DFT results

DFT-r2SCAN run on tetragonal Sr10CuRu4O20 (space group I4/m) finished: μ_0M_s = 0.024 T
DFT-r2SCAN run on VPd3Pt4 (space group I4/mmm) finished: largest local spin moment inside an integration sphere = 1.06 μB
r²SCAN shifted to the HSE06 gap run on monoclinic P3TeO9 (space group Cc) finished: zero-frequency electronic refractive index = 1.76, ε_∞ = 3.10, 589 nm refractive index = 1.80, static electronic birefringence = 0.080, Δn at 589 nm = 0.086, direct absorption onset at α = 1 μm⁻¹ = 3.86 eV
DFT-r2SCAN run on tetragonal MoPt8 (space group I4/mmm) finished: shortest Pt–Pt distance = 2.70 angstrom, d_NN(Mo–Pt) = 2.73 angstrom